r2SCAN+rVV10 run on AgGaSiSe4 (space group I-4) finished: Ag-projected mean phonon frequency = 79 cm-1, Ga-projected mean phonon frequency = 171 cm-1, Si-projected mean phonon frequency = 363 cm-1, Se-projected mean phonon frequency = 153 cm-1
r2SCAN+rVV10 run on Na(H3PO4)(HSO4) (space group P21, monoclinic) finished: Na-projected mean phonon frequency = 178 cm-1, H-projected mean phonon frequency = 1580 cm-1, P-projected mean phonon frequency = 628 cm-1, S-projected mean phonon frequency = 680 cm-1, O-projected mean phonon frequency = 506 cm-1
r2SCAN+rVV10 run on MgMnSe2 (space group P-4m2, tetragonal) finished: Mg-projected mean phonon frequency = 250 cm-1, Mn-projected mean phonon frequency = 163 cm-1, Se-projected mean phonon frequency = 139 cm-1
r2SCAN+rVV10 run on CaSeO4·2H2O (space group C2/c, monoclinic) finished: Ca-projected mean phonon frequency = 212 cm-1, H-projected mean phonon frequency = 1670 cm-1, Se-projected mean phonon frequency = 338 cm-1, O-projected mean phonon frequency = 419 cm-1
r2SCAN+rVV10 run on MgHgTe2 (space group Pmn21) finished: Mg-projected mean phonon frequency = 227 cm-1, Hg-projected mean phonon frequency = 58 cm-1, Te-projected mean phonon frequency = 101 cm-1
DFT (r2SCAN) run on Ni5Ge3 (space group C2/c, monoclinic) finished: Ni-projected mean phonon frequency = 183 cm-1, Ge-projected mean phonon frequency = 174 cm-1
DFT (r2SCAN) run on Ag6TaF12 (space group R-3) finished: Ag-projected mean phonon frequency = 89 cm-1, Ta-projected mean phonon frequency = 165 cm-1, F-projected mean phonon frequency = 243 cm-1
DFT (r2SCAN) run on Ta3Al3C (space group Fd-3m) finished: Ta-projected mean phonon frequency = 136 cm-1, Al-projected mean phonon frequency = 319 cm-1, C-projected mean phonon frequency = 602 cm-1
r2SCAN+rVV10 run on K4(CO3)2·3H2O (space group C2/c) finished: K-projected mean phonon frequency = 134 cm-1, H-projected mean phonon frequency = 1693 cm-1, C-projected mean phonon frequency = 995 cm-1, O-projected mean phonon frequency = 431 cm-1
DFT (r2SCAN) run on Ag2PdCr2S6 (space group C2/m) finished: Ag-projected mean phonon frequency = 79 cm-1, Pd-projected mean phonon frequency = 195 cm-1, Cr-projected mean phonon frequency = 232 cm-1, S-projected mean phonon frequency = 276 cm-1
r2SCAN+U run on SrCr2SnO6 (space group R3, rhombohedral) finished: Sr-projected mean phonon frequency = 155 cm-1, Cr-projected mean phonon frequency = 310 cm-1, Sn-projected mean phonon frequency = 201 cm-1, O-projected mean phonon frequency = 450 cm-1
DFT (r2SCAN) run on CaRuO4 (space group P-1) finished: Ca-projected mean phonon frequency = 198 cm-1, Ru-projected mean phonon frequency = 253 cm-1, O-projected mean phonon frequency = 423 cm-1
r2SCAN+rVV10 run on BeGeSb2 (space group I-42d, tetragonal) finished: average phonon frequency ⟨ω⟩ = 225 cm-1, Debye temperature from the first moment of the phonon density of states = 431 K, width of the widest forbidden frequency range between phonon bands = 213 cm-1, ZPE = 41.8 meV atom⁻¹, constant-volume specific heat capacity at 298 K = 0.270 J/(g K)
r2SCAN+U run on ZnFe(PO4)2 (space group P21/m, monoclinic) finished: average phonon frequency ⟨ω⟩ = 455 cm-1, Debye temperature from the first moment of the phonon density of states = 873 K, width of the widest forbidden frequency range between phonon bands = 277 cm-1, ZPE = 84.6 meV atom⁻¹, constant-volume specific heat capacity at 298 K = 0.654 J/(g K)
DFT (r2SCAN) run on Zn(NO3)2 (space group Pa-3, cubic) finished: Zn-projected mean phonon frequency = 146 cm-1, N-projected mean phonon frequency = 949 cm-1, O-projected mean phonon frequency = 498 cm-1
DFT (r2SCAN) run on Rb2NbF6 (space group P-3m1, trigonal) finished: Rb-projected mean phonon frequency = 79 cm-1, Nb-projected mean phonon frequency = 243 cm-1, F-projected mean phonon frequency = 251 cm-1
r2SCAN+rVV10 run on Bi6MnTe10 (space group R-3m, rhombohedral) finished: Bi-projected mean phonon frequency = 69 cm-1, Mn-projected mean phonon frequency = 114 cm-1, Te-projected mean phonon frequency = 91 cm-1
r2SCAN+U run on Ca3Mo2Si3O12 (space group Ia-3d, cubic) finished: Ca-projected mean phonon frequency = 217 cm-1, Mo-projected mean phonon frequency = 235 cm-1, Si-projected mean phonon frequency = 578 cm-1, O-projected mean phonon frequency = 491 cm-1
r2SCAN+rVV10 run on MgSn3Se4 (space group R-3m, rhombohedral) finished: Mg-projected mean phonon frequency = 173 cm-1, Sn-projected mean phonon frequency = 77 cm-1, Se-projected mean phonon frequency = 106 cm-1
r2SCAN+rVV10 run on defect chalcopyrite HgGa2Se4 finished: Hg-projected mean phonon frequency = 63 cm-1, Ga-projected mean phonon frequency = 176 cm-1, Se-projected mean phonon frequency = 152 cm-1
DFT (r2SCAN) run on Ag3GeF7 (space group Cm, monoclinic) finished: Ag-projected mean phonon frequency = 84 cm-1, Ge-projected mean phonon frequency = 301 cm-1, F-projected mean phonon frequency = 299 cm-1
r2SCAN+U run on K2FeF5 (space group C2/m, monoclinic) finished: K-projected mean phonon frequency = 128 cm-1, Fe-projected mean phonon frequency = 283 cm-1, F-projected mean phonon frequency = 263 cm-1
DFT (r2SCAN) run on SrGa2As2O7 (space group R32) finished: Sr-projected mean phonon frequency = 119 cm-1, Ga-projected mean phonon frequency = 255 cm-1, As-projected mean phonon frequency = 236 cm-1, O-projected mean phonon frequency = 439 cm-1
DFT (r2SCAN) run on Dy2Cu(SO4)2(TeO3)2 (space group P-1, triclinic) finished: Dy-projected mean phonon frequency = 131 cm-1, Cu-projected mean phonon frequency = 207 cm-1, Te-projected mean phonon frequency = 187 cm-1, S-projected mean phonon frequency = 686 cm-1, O-projected mean phonon frequency = 479 cm-1